Calculated properties

## unsupported (101) nanosheet comprising 6 cationic layers of t-ZrO2 (P42/nmc), indexed on a 3.6 × 3.6 × 5.2 Å cell, bare, doped with 2 La for Zr and 1 O vacancy per 45 Å² cell, dopants in the middle layers
PBEsol on r²SCAN+rVV10 geometries results
remark: not checked against measurements; the doped film is only metastable
energy of solution of lanthanum from hexagonal La2O3, forming monoclinic ZrO2: -0.023 eV per La
magnitude of the change in the vacuum-level step ΔE_vac due to doping: 0.44 eV

## unsupported (101) nanosheet comprising 6 cationic layers of t-HfO2 (P42/nmc), indexed on a 3.6 × 3.6 × 5.2 Å cell, bare, doped with 1 La for Hf and 1 F for O per 45 Å² cell, dopants in the outermost cation layer
r²SCAN+rVV10 results
remark: not checked against measurements; the doped film is only metastable
solution energy (taking up hexagonal La2O3 and HF and giving off monoclinic HfO2 and H2O): -2.952 eV per La
change in the vacuum level difference across the slab relative to the undoped slab (surface closer to the dopants minus surface farther away): -0.50 eV

## unsupported (101) nanosheet comprising 6 cationic layers of t-Hf0.5Zr0.5O2 (P42/nmc), indexed on a 3.6 × 3.6 × 5.2 Å cell, Hf and Zr in alternate planes, bare, doped with 1 La for Hf and 1 interstitial H per 45 Å² cell, dopants in the outermost cation layer
PBEsol on r²SCAN+rVV10 geometries results
remark: not checked against measurements
dissolution energy of hexagonal La2O3 together with H2O (displaced host cations form monoclinic HfO2): -2.348 eV per La
change in the vacuum level difference across the slab relative to the undoped slab (surface closer to the dopants minus surface farther away): -1.20 eV